{"compound": "Zr2TaNbN4", "space_group": "Pmm2", "system": "+2% biaxial strain in the (001) plane", "method": "LDA (VWN)", "density of states within about 0.2 eV of the Fermi level [states/eV per atom]": 0.335}
{"compound": "V2PtNiSi4", "space_group": "Pm", "method": "WC", "remark": "doubtful: it includes the strain energy of another functional's geometry", "energy of formation [eV/atom]": -0.43}